Formula  Space group  Case  Method  Remark  Result
GeBiSbTe4  R3m, No. 160  -  rVV10  without LO-TO splitting  maximum zone-center phonon frequency (no LO-TO splitting) 162 cm^-1
Ga3PAsSb(11-20) surface  P3m1, No. 156  4.1 Å thick  PBEsol+D3  -  calculated band gap Eg 1.53 eV